Computed values

At the HSE06+D3 level, NaCaBi (Pnma) shows a calculated minimum direct band gap of 1.09 eV, a ρ of 5.32 g cm⁻³ and a decomposition energy (negative if stable) of -42 meV per atom.
At the HSE06 level, rhombohedral SrZrN2 (R-3m) shows a calculated minimum direct band gap of 1.72 eV.